First-principles data

MgGa2TeO6 [No. 15] | HSE06 | electronic part of the relative permittivity (ε_el): 3.88 | refractive index: 1.97 | optical birefringence: 0.118 | sub-bandgap reflectance: 0.107 | electronic polarizability: 14.0 Å³ per formula unit
Ca2MgSb2 [No. 36] | r2SCAN | powder SHG coefficient: 13.3 pm/V | largest nonlinear optical coefficient d with fundamental and second harmonic polarised in the same direction: 19.2 pm/V | Miller's ratio: 0.024 pm/V
ErBi2O4Cl [No. 123] | r2SCAN | 1D u_rms(Er) at 0 K: 0.031 Å | 1D u_rms(Bi) at 0 K: 0.029 Å | 1D u_rms(O) at 0 K: 0.055 Å | 1D u_rms(Cl) at 0 K: 0.065 Å
Sr3Al2O6 [No. 139], electrons | HSE06+SOC | thermopower at 300 K for a doping level of 1e+18 cm⁻³: -436 μV/K | thermopower at 300 K for a doping level of 1e+19 cm⁻³: -244 μV/K | thermopower at 300 K for a doping level of 1e+20 cm⁻³: -94 μV/K | thermopower at 300 K for a doping level of 1e+21 cm⁻³: -38 μV/K
CdZn2Te3 [No. 9], electrons | HSE06+SOC | thermopower at 600 K for a doping level of 1e+18 cm⁻³: -306 μV/K | thermopower at 600 K for a doping level of 1e+19 cm⁻³: -133 μV/K | thermopower at 600 K for a doping level of 1e+20 cm⁻³: -55 μV/K
LiSr2CoN2 [No. 136] | HSE06 | electronic part of the relative permittivity (ε_el): 5.71 | refractive index: 2.39 | optical birefringence: 0.081 | sub-bandgap reflectance: 0.168 | electronic polarizability: 15.5 Å³ per formula unit
Bi2CuMnO6 [No. 5] | r2SCAN+U and HSE06 | electronic part of the relative permittivity (ε_el): 7.01 | lattice contribution to the permittivity ε_latt: 32.3 | refractive index: 2.65 | optical birefringence: 0.110 | sub-bandgap reflectance: 0.204 | electronic polarizability: 19.1 Å³ per formula unit
huntite-type LaFe3(BO3)4, at 300 kelvin | r2SCAN+U | κ_lat (a axis): 4.1 W/m-K | lattice thermal conductivity along [010]: 4.1 W/m-K | lattice thermal conductivity along the c axis: 4.3 W/m-K
KNaReH9 [No. 62], at 300 kelvin | r2SCAN | κ_lat (a axis): 2.2 W/m-K | lattice thermal conductivity along [010]: 2.2 W/m-K | lattice thermal conductivity along the c axis: 2.0 W/m-K
Ba5Y8Mn4O21 [I4/m], Y 3d core level, reference: yttrium, in space group 194 | r2SCAN | core-level-to-VBM binding energy difference: 156.90 eV | core-level shift: 1.10 eV | core-level shift in the initial-state approximation: -1.01 eV | screening contribution to the core-level shift: 2.11 eV
Ga7S10 [R32], at 300 K | r2SCAN | κ_ph: 5.0 W/m-K | lattice thermal conductivity κ_pure of isotopically pure material: 5.1 W/m-K | polycrystalline lattice thermal conductivity (100 nm grain size): 2.1 W/m-K | lattice thermal diffusivity: 3.1 mm²/s | isochoric heat capacity per unit volume: 1.63 MJ/(m³ K) | heat-capacity-weighted relative anharmonic linewidth (% of phonon frequency): 0.90
Ba3Sc2MoO9 [No. 164], at 300 kelvin | r2SCAN | Λ_median of heat-carrying phonons: 22 nm | median heat-carrier speed: 3.0 km s⁻¹ | τ_median of heat-conducting phonons: 6.1 ps
M′-SmTaO4, at 600 kelvin | r2SCAN | phonon frequency at 50% of cumulative κ_lat (grain size 100 nm): 82 cm⁻¹ | phonon frequency at 90% of cumulative κ_lat (grain size 100 nm): 421 cm⁻¹
CuAl(SO4)2 [No. 12], holes | HSE06+SOC (remark: The holes are so heavy that they may hop rather than move in bands, which the calculation assumes) | thermopower at 900 K for a doping level of 1e+18 cm⁻³: 819 μV/K | thermopower at 900 K for a doping level of 1e+19 cm⁻³: 621 μV/K | thermopower at 900 K for a doping level of 1e+20 cm⁻³: 422 μV/K | thermopower at 900 K for a doping level of 1e+21 cm⁻³: 218 μV/K
Ag2SnTeS2 [No. 36] | r2SCAN+rVV10 | first moment of the normalized silver partial phonon density of states: 68 cm⁻¹ | first moment of the normalized tin partial phonon density of states: 132 cm⁻¹ | first moment of the normalized tellurium partial phonon density of states: 104 cm⁻¹ | first moment of the normalized sulfur partial phonon density of states: 240 cm⁻¹
BaMn(CO3)F2 [P63/m], at 300 K | r2SCAN+U | κ_lat (a axis): 1.3 W/m-K | lattice thermal conductivity along [010]: 1.3 W/m-K | lattice thermal conductivity along the c axis: 1.5 W/m-K
CdSnGeAsP [No. 1] | r2SCAN | vibrational free energy F_vib at T = 50 K: 29 meV/atom | vibrational free energy F_vib at T = 100 K: 23 meV/atom | vibrational free energy F_vib at T = 200 K: 0.0 meV/atom | vibrational free energy F_vib at T = 298 K: -34 meV/atom | vibrational free energy F_vib at T = 600 K: -180 meV/atom | vibrational free energy F_vib at T = 1000 K: -434 meV/atom
MnCr2Se6 [No. 12], at 600 kelvin | r2SCAN+rVV10 (remark: metallic, and in good metals electrons carry most of the heat; the lattice part leaves out scattering by electrons, so may be too high) | lattice thermal conductivity κ_L of an individual 100 nm crystallite along the a axis: 1.3 W/m-K | lattice thermal conductivity along the b axis within a single 100 nm grain: 3.9 W/m-K | c-axis lattice thermal conductivity of a single 100 nm grain: 1.9 W/m-K
Na5NpO6 [No. 12], at 300 kelvin | r2SCAN | percentage ratio of third-order to harmonic forces under classical thermal sampling: 18 | four-phonon scattering as a percentage of all scattering of heat-carrying phonons: 17 | percentage contribution of tunneling to thermal conductivity: 11
AgI [P63mc] | r2SCAN+rVV10 | maximum phonon frequency: 135 cm⁻¹ | average phonon frequency: 76 cm⁻¹ | Debye temperature from the mean phonon frequency: 145 K | largest gap in the phonon spectrum: 0 cm⁻¹ | vibrational energy at 0 K: 14.1 meV/atom | specific heat at constant volume at 298 K: 0.210 J/(g K) [lab value: AgI (zincblende, F-43m): Debye temperature 134 K]
GdScO3 [No. 148], at 600 kelvin | r2SCAN | κ_ph: 3.4 W/m-K | lattice thermal conductivity κ_pure of isotopically pure material: 3.5 W/m-K | polycrystalline lattice thermal conductivity (100 nm grain size): 2.5 W/m-K | lattice thermal diffusivity: 1.2 mm²/s | isochoric heat capacity per unit volume: 2.92 MJ/(m³ K) | heat-capacity-weighted relative anharmonic linewidth (% of phonon frequency): 4.6
Y3BiO7 [Cmcm], at 300 K | r2SCAN | percentage ratio of third-order to harmonic forces under classical thermal sampling: 14 | four-phonon scattering as a percentage of all scattering of heat-carrying phonons: 19 | percentage contribution of tunneling to thermal conductivity: 21
alpha-Li3BN2 | HSE06 | electronic part of the relative permittivity (ε_el): 3.58 | refractive index: 1.89 | optical birefringence: 0.063 | sub-bandgap reflectance: 0.095 | electronic polarizability: 6.14 Å³ per formula unit
BaMg(SeO4)2 [R-3], holes | HSE06+SOC (remark: The holes are so heavy that they may hop rather than move in bands, which the calculation assumes) | thermopower at 600 K for a doping level of 1e+18 cm⁻³: 839 μV/K | thermopower at 600 K for a doping level of 1e+19 cm⁻³: 641 μV/K | thermopower at 600 K for a doping level of 1e+20 cm⁻³: 443 μV/K | thermopower at 600 K for a doping level of 1e+21 cm⁻³: 250 μV/K